DFT results

Compound  System  Method  Remark  Result
vacancy-compensated Sc-doped Pca2₁ Hf0.25Zr0.75O2, Sc on 6.25% of cation sites and vacancies on 1.56% of O sites  0 GPa, Zr23Hf7Sc2O63 quasirandom supercell, single configuration, single domain, 1-axis on the long axis, 3-axis on the polarization vector as defined from cubic fluorite  DFT-LDA  not checked against measurements  piezoelectric constant e33 -1.50 C/m²; piezoelectric constant e31 -0.93 C/m²; piezoelectric constant e32 -1.50 C/m²; piezoelectric constant e15 -0.13 C/m²; piezoelectric constant e24 0.75 C/m²
polar orthorhombic (Pca21) ZrO2 with Sr on 6.25% of the cation sites and compensating vacancies on 3.12% of the O sites  stress-free, one quasi-random Zr30Sr2O62 cell, single domain, axis 1 the long one and 3 along the polarization as counted from fluorite  DFT-LDA  not checked against measurements  piezoelectric constant e33 -1.73 C/m²; piezoelectric constant e31 -0.70 C/m²; piezoelectric constant e32 -1.95 C/m²; piezoelectric constant e15 -0.14 C/m²; piezoelectric constant e24 0.64 C/m²
wurtzite Al0.83Sc0.17N doped with 8.33% Y on the cation sites  single-domain, fully relaxed Al36Sc8Y4N48 supercell, one special quasi-random structure  r2SCAN meta-GGA  not checked against measurements  piezoelectric constant e33 2.09 C/m²; piezoelectric constant e31 -0.70 C/m²; piezoelectric constant e15 -0.30 C/m²; piezoelectric constant e31,f of a clamped film -1.73 C/m²
wurtzite GaN with Sc on 8.33% of the cation sites  (0001) film at +3% biaxial strain, one quasi-random Ga44Sc4N48 cell, single domain  r2SCAN meta-GGA  not checked against measurements  piezoelectric constant e33 1.44 C/m²; piezoelectric constant e31 -0.17 C/m²; piezoelectric constant e15 -0.11 C/m²; piezoelectric constant e31,f of a clamped film -0.62 C/m²
wurtzite-structure AlN containing 8.33 at.% magnesium and 8.33 at.% hafnium relative to total cations  (0001) film, biaxial strain ε = +3%, one Al40Mg4Hf4N48 quasirandom cell, no domain walls  r²SCAN+rVV10  not checked against measurements  piezoelectric constant e33 2.78 C/m²; piezoelectric constant e31 -0.53 C/m²; piezoelectric constant e15 -0.11 C/m²; piezoelectric constant e31,f of a clamped film -2.02 C/m²
wurtzite-structure AlN containing 4.17 at.% calcium and 2.08 at.% tantalum relative to total cations  single-domain, fully relaxed Al45Ca2TaN48 supercell, one special quasi-random structure  r2SCAN meta-GGA  not checked against measurements  piezoelectric constant e33 1.55 C/m²; piezoelectric constant e31 -0.58 C/m²; piezoelectric constant e15 -0.31 C/m²; piezoelectric constant e31,f of a clamped film -1.09 C/m²
wurtzite-structure AlN containing 16.7 at.% magnesium and 16.7 at.% titanium relative to total cations  (0001) film, biaxial strain ε = -3%, one Al32Mg8Ti8N48 quasirandom cell, no domain walls  r²SCAN+rVV10  not checked against measurements  piezoelectric constant e33 1.10 C/m²; piezoelectric constant e31 -0.72 C/m²; piezoelectric constant e15 -0.45 C/m²; piezoelectric constant e31,f of a clamped film -1.12 C/m²
vacancy-compensated Er-doped Pca2₁ HfO2, Er on 6.25% of cation sites and vacancies on 1.56% of O sites  (001) layer strained biaxially by +2%, random alloy modelled by a single Hf30Er2O63 SQS, no domain walls, long axis as 1 and polarization direction as 3, fluorite taken as the nonpolar reference  r²SCAN+rVV10  not checked against measurements  piezoelectric constant e33 -1.95 C/m²; piezoelectric constant e31 -2.69 C/m²; piezoelectric constant e32 -1.71 C/m²; piezoelectric constant e15 -0.52 C/m²; piezoelectric constant e24 0.41 C/m²
wurtzite Zn0.67Mg0.33O doped with 8.33% Ca on the cation sites  single-domain, fully relaxed Zn28Mg16Ca4O48 supercell, one special quasi-random structure  HSE06 hybrid DFT  not checked against measurements  piezoelectric constant e33 1.47 C/m²; piezoelectric constant e31 -0.58 C/m²; piezoelectric constant e15 -0.41 C/m²; piezoelectric constant e31,f of a clamped film -1.44 C/m²
wurtzite BeO doped with 16.7% Mg on the cation sites  single-domain, fully relaxed Be40Mg8O48 supercell, one special quasi-random structure  r²SCAN+rVV10  not checked against measurements  piezoelectric constant e33 1.02 C/m²; piezoelectric constant e31 -0.42 C/m²; piezoelectric constant e15 -0.16 C/m²; piezoelectric constant e31,f of a clamped film -0.74 C/m²
wz-Zn0.67Mg0.33O with Ti and compensating vacancies on 2.08% and 2.08% of the cation lattice sites, respectively  single-domain, fully relaxed Zn30Mg16TiO48 supercell, one special quasi-random structure  DFT (PBEsol)  not checked against measurements  piezoelectric constant e33 1.40 C/m²; piezoelectric constant e31 -0.57 C/m²; piezoelectric constant e15 -0.42 C/m²; piezoelectric constant e31,f of a clamped film -1.38 C/m²
wz-Al0.67Sc0.33N with Ti and compensating vacancies on 6.25% and 2.08% of the cation lattice sites, respectively  single-domain, fully relaxed Al28Sc16Ti3N48 supercell, one special quasi-random structure  HSE06 hybrid DFT  not checked against measurements  piezoelectric constant e33 3.04 C/m²; piezoelectric constant e31 -0.74 C/m²; piezoelectric constant e15 -0.13 C/m²; piezoelectric constant e31,f of a clamped film -3.21 C/m²
wurtzite-structure GaN containing 16.7 at.% zinc and 16.7 at.% tin relative to total cations  single-domain, fully relaxed Ga32Zn8Sn8N48 supercell, one special quasi-random structure  r²SCAN+rVV10  not checked against measurements  piezoelectric constant e33 0.95 C/m²; piezoelectric constant e31 -0.50 C/m²; piezoelectric constant e15 -0.34 C/m²; piezoelectric constant e31,f of a clamped film -0.76 C/m²
vacancy-compensated Be-doped Pca2₁ HfO2, Be on 3.12% of cation sites and vacancies on 1.56% of O sites  0 GPa, Hf31BeO63 quasirandom supercell, single configuration, single domain, 1-axis on the long axis, 3-axis on the polarization vector as defined from cubic fluorite  r²SCAN+rVV10  not checked against measurements  piezoelectric constant e33 -1.63 C/m²; piezoelectric constant e31 -1.54 C/m²; piezoelectric constant e32 -1.46 C/m²; piezoelectric constant e15 -0.18 C/m²; piezoelectric constant e24 0.56 C/m²
wurtzite GaN doped with Sc (33.3% of all cation sites), with the dopants restricted to alternating c-planes  monodomain state, Ga32Sc16N48 cell at its equilibrium lattice parameters  DFT (PBEsol)  not checked against measurements  piezoelectric constant e33 1.27 C/m²; piezoelectric constant e31 -0.42 C/m²; piezoelectric constant e15 -0.30 C/m²; piezoelectric constant e31,f of a clamped film -1.01 C/m²
wurtzite AlN doped with 25% Lu on the cation sites  single-domain, fully relaxed Al36Lu12N48 supercell, one special quasi-random structure  r²SCAN+rVV10  not checked against measurements  piezoelectric constant e33 2.01 C/m²; piezoelectric constant e31 -0.72 C/m²; piezoelectric constant e15 -0.32 C/m²; piezoelectric constant e31,f of a clamped film -1.68 C/m²